Simulation summary

Formula  Symmetry  Functional  Result
Ba2LuBiO6  R-3, rhombohedral  r2SCAN  occupation n_6s per Bi atom 0.9; occupied Bi 6s band center relative to the valence band maximum -8.44 eV; occupation n_6p per Bi atom 1.1; occupied Bi 6p band center relative to the valence band maximum -3.85 eV; occupation n_2p per O atom 5.1; occupied O 2p band center relative to the valence band maximum -1.60 eV
Y12Ga9Ge11  Amm2, orthorhombic  r2SCAN  ħω_p 3.10 eV; vF,rms 5.18 ×10⁵ m/s; ρλ 27.6 ×10⁻¹⁶ Ω m²; lowest plasma frequency ωp 3.03 eV; largest intraband plasma frequency 3.17 eV; resistivity × MFP along the best axis 26.2 ×10⁻¹⁶ Ω m²
Pd2AlSn4  R-3m  r2SCAN  reflectivity at 450 nm 68 %; reflectivity at 550 nm 71 %; reflectivity at 633 nm 68 %; reflectivity at 650 nm 66 %
ZrRhIrZn  F-43m, cubic  r2SCAN  cell volume per atom 16 Å3/atom